Crystal  Space group  System  Functional  Remark  Result
MgZrZn2 intermetallic  Fm-3m  (110) facet, film thickness 6.9 Å  GAM  -  D(E) averaged from about 0.2 eV below to about 0.2 eV above EF 0.629 states/eV per atom
calcium zinc oxide (Ca3ZnO4)  Pmn2_1  neutral zinc-on-calcium antisite defect (Zn_Ca) (site 1 of 2), pure-element reservoirs, 32-atom supercell  DFT-LDA  doubtful: it includes the strain energy of another functional's geometry  defect formation enthalpy ΔHf 3.59 eV